First-principles data

## FrNiBr3 in P6_3/mmc, neutral Br monovacancy, 30-atom supercell
r2SCAN+rVV10 results
net μ_spin per cell: 11 μ_B
largest single-site spin moment (m_max): 1.552 μ_B

## KBa2BiO5 in Immm, N at the O position (next to 1 Bi), 1 out of 20
vdW-DF-C09 results
net μ_spin per cell: 1 μ_B
largest single-site spin moment (m_max): 0.856 μ_B

## HfS3 in P21/m, Rh substituting for Hf, 1 in 8
r2SCAN+D3(BJ) results
net μ_spin per cell: 1 μ_B
largest single-site spin moment (m_max): 0.136 μ_B

## gadolinium titanate (Gd2Ti2O7) in Fd-3m, Y at the Gd position, 1 out of 8
DFT-PBEsol results
net μ_spin per cell: 49 μ_B
largest single-site spin moment (m_max): 6.828 μ_B